Within MACE-MPA-0 (machine-learned potential), the Sc-Mn-Pb compound Sc3MnPb2 in P-3m1, #164 (remark: doubtful: the cell and its end members may not have kept one structure) is found to have an energy relative to the composition-weighted average of Sc2Pb and Mn2Pb in their P63/mmc forms of -56.19 meV atom⁻¹.

the Sc-Mn-Pb compound ScMn3Pb2 in P-3m1, #164 was studied in DFT-PBEsol (remark: not the ground state; doubtful: the cell and its end members may not have kept one structure), where its energy relative to the composition-weighted average of Sc2Pb and Mn2Pb in their P63/mmc forms equals -89.68 meV atom⁻¹.